Crystal; Symmetry; Method; Remark; Result
Mg2Sc2MnS6; C2/m; DFT-PBEsol; -; "Voigt–Reuss–Hill shear modulus 41.62 GPa; Hill Young's modulus E_H 103.3 GPa; largest single-site spin moment (m_max) 4.232 μB; VRH Poisson's ratio 0.241; longitudinal sound speed in the polycrystalline material 6.267 km s⁻¹; transverse acoustic velocity v_T in polycrystalline form 3.663 km s⁻¹"
Sn4SbAs2; I-42m; r2SCAN-L; doubtful: it includes the strain energy of another functional's geometry; ΔE_f 0.0 eV atom⁻¹